## amorphous HfO2 with 6.7 OH per nm², carrying the product of O-H* + MoCp2H2 → O-MoH(C5H5)2* + H2, reaction MoH(C5H5)2* + H2 → MoH2(C5H5)* + CpH, 1.19 nm² cell, gas at 10 Pa
transition-state theory on rev-vdW-DF2//r2SCAN+rVV10 results
remark: not checked against measurements; a lower path may exist; one patch of a glass that a learned potential made; the reference surface relaxed to a lower form; with estimated vibrations
common logarithm of the net per-site reaction rate in s⁻¹ at 150 °C, competition from other reactions ignored: -15.5
common logarithm of the net per-site reaction rate in s⁻¹ at 250 °C, competition from other reactions ignored: -11.7
common logarithm of the net per-site reaction rate in s⁻¹ at 350 °C, competition from other reactions ignored: -9.2
common logarithm of the net per-site reaction rate in s⁻¹ at 450 °C, competition from other reactions ignored: -7.3